Calculated properties

## TaW2S4Se2 (space group Cm)
r2SCAN+D3(BJ) results
mean distance from Se to its 3 nearest neighbours: 2.557 Å

## PbCd3Se4 (space group Cm, monoclinic)
DFT (r2SCAN) results
mean distance from Se to its 3 nearest neighbours: 2.689 Å

## ordered WS1.5Te0.25Se0.25 (space group Pm, monoclinic)
r2SCAN+D3(BJ) results
mean distance from Se to its 3 nearest neighbours: 2.534 Å
mean distance from Te to its 3 nearest neighbours: 2.707 Å

## ordered Hf0.5Zr0.5Se0.75S0.25Te (space group Cm, monoclinic)
r2SCAN+D3(BJ) results
mean distance from Se to its 3 nearest neighbours: 2.712 Å
mean distance from S to its 3 nearest neighbours: 2.586 Å

## Mo3Se4Te2 (space group Cm, monoclinic)
r2SCAN+rVV10 results
mean distance from Se to its 3 nearest neighbours: 2.536 Å

## ordered K2AgAuSe1.5S0.5 (space group Imm2, orthorhombic)
DFT (r2SCAN) results
mean distance from Se to its 3 nearest neighbours: 2.596 Å

## ordered WSe1.75S0.25 (space group Cm, monoclinic)
r2SCAN+D3(BJ) results
mean distance from Se to its 3 nearest neighbours: 2.529 Å
mean distance from S to its 3 nearest neighbours: 2.413 Å

## ordered GaTe0.625Se0.375 (space group Pm, monoclinic)
r2SCAN+D3(BJ) results
mean distance from Se to its 3 nearest neighbours: 2.495 Å

## Bi6SeS5Te3 (space group Cm, monoclinic)
HSE06+D3 results
mean distance from Se to its 3 nearest neighbours: 2.850 Å
mean distance from S to its 3 nearest neighbours: 2.734 Å

## Cu3SeSCl2 (space group C2, monoclinic)
DFT (r2SCAN) results
mean distance from Se to its 3 nearest neighbours: 2.288 Å
mean distance from S to its 3 nearest neighbours: 2.153 Å

## ZnGa2S2TeSe (space group P1, triclinic)
DFT (PBEsol) results
mean distance from Se to its 3 nearest neighbours: 2.446 Å

## TiMo2NbTe7Se (space group Pm, monoclinic)
r2SCAN+rVV10 results
mean distance from Se to its 3 nearest neighbours: 2.557 Å
mean distance from Te to its 3 nearest neighbours: 2.760 Å

## ordered CsCu3STe0.5Se0.5 (space group Cm, monoclinic)
DFT (r2SCAN) results
mean distance from Se to its 3 nearest neighbours: 2.290 Å
mean distance from Te to its 3 nearest neighbours: 2.458 Å

## Sc4Se3STe2 (space group Cm)
r2SCAN+rVV10 results
mean distance from Se to its 3 nearest neighbours: 2.677 Å
mean distance from S to its 3 nearest neighbours: 2.772 Å

## Nb2WSe6 (space group C2/m, monoclinic)
r2SCAN+D3(BJ) results
mean distance from Se to its 3 nearest neighbours: 2.592 Å

## H6Cd2SeSBr6 (space group P1)
rev-vdW-DF2 results
mean distance from Se to its 3 nearest neighbours: 1.536 Å